* wurtzite GaN in No. 186, Pd replacing Ga, charge state 0, 3 unpaired spins: r2SCAN Pd off-site displacement Δr 0.01 Å
* wurtzite AlN in No. 186, Pd replacing Al, charge state -3: r2SCAN Pd off-site displacement Δr 0.46 Å